Calculated properties

r²SCAN gives CrPdP (chromium palladium phosphide) in #189 a field gradient Vzz (Cr) of -1.19 ×10²¹ V/m², a field gradient's asymmetry (Cr) of 1, a quadrupole coupling size (Cr) of 4.31 MHz and a highest NQR line (Cr) of 2.49 MHz.
r2SCAN shifted to the HSE06 gap predicts that K$_{2}$CrF$_{8}$ (potassium chromium fluoride) in #12 has a refractive index at long wavelengths of 1.58, an electronic permittivity of 2.48, a refractive index at 589 nm of 1.63, a birefringence at long wavelengths of 0.137, a birefringence at 589 nm of 0.174 and an onset of direct absorption at 1 per μm of 2.39 eV.